Computed values

θ-Al2O3 (C2/m), complex formed by magnesium at the aluminum position and silicon at the aluminum position, charge -1, spin 1/2, on the Al site with 4 O at a mean 1.77 Å and the Al site with 6 O at a mean 1.93 Å, about C1 symmetry, nucleus: O with 1 Si at 1.71 Å and 2 Al at 1.82 to 1.84 Å, 1.71 Å from the atom with the most spin
functional: HSE
remark: this charge is never the stable one
atomic p spin population ρp (PAW sphere): 0.065 electrons

wurtzite AlN (P63mc), Be on Al's site next to Zn on Al's site, charge +1, spin 3/2, about Cs symmetry, nucleus: N with 1 Be at 1.77 Å, 2 Al at 1.92 Å and 1 Zn at 2.17 Å, 3.11 Å from the atom with the most spin
functional: HSE
remark: a lower, rearranged state exists; a state with opposed spins is lower; the ground state is unsure
atomic p spin population ρp (PAW sphere): 0.427 electrons

HfO2 (Pca21), Ti on Hf's site, charge +2, spin 1, about C1 symmetry, nucleus: O with 2 Hf at 2.17 to 2.28 Å, 1 Ti at 2.25 Å and 1 O at 2.49 Å, with the most spin
functional: HSE
remark: a lower, rearranged state exists; the electron may be partly the host's own
atomic p spin population ρp (PAW sphere): 0.686 electrons

HfSiO4 (I4_1/amd), complex formed by phosphorus at the silicon position and the hydrogen interstitial, charge -1, spin 1/2, about C1 symmetry, nucleus: O with 1 P at 1.70 Å and 2 Hf at 2.10 to 2.11 Å, 1.7 Å from the atom with the most spin
functional: HSE
remark: this charge is never the stable one
atomic p spin population ρp (PAW sphere): 0.044 electrons

bixbyite In2O3 (Ia-3), Sn on In's site next to Zn on In's site, charge +1, spin 1/2, on the In site with 6 O at a mean 2.19 Å and the In site with 6 O at a mean 2.19 Å, about C1 symmetry, nucleus: O with 3 In at 2.17 to 2.27 Å, with the most spin
functional: HSE
remark: a lower, rearranged state exists
atomic p spin population ρp (PAW sphere): 0.664 electrons

MgO, mercury at the magnesium position, charge +1, spin 1/2, about D4h symmetry, nucleus: O with 5 Mg at 2.09 to 2.17 Å and 1 Hg at 2.17 Å, 2.17 Å from the atom with the most spin, mean of 4 alike
functional: HSE
atomic p spin population ρp (PAW sphere): 0.164 electrons

β-Si3N4 (P6_3/m), cadmium at the silicon position, charge 0, spin 1, about Cs symmetry, nucleus: N with 3 Si at 1.74 to 1.77 Å, 2.86 Å from the atom with the most spin, mean of 2 alike
functional: HSE
atomic p spin population ρp (PAW sphere): 0.047 electrons

rutile TiO2 (P42/mnm), Os on Ti's site, charge +2, spin 1, about C2h symmetry, nucleus: O with 1 Os at 1.87 Å and 2 Ti at 2.09 to 2.10 Å, 1.87 Å from the atom with the most spin, mean of 2 alike
functional: HSE
atomic p spin population ρp (PAW sphere): 0.047 electrons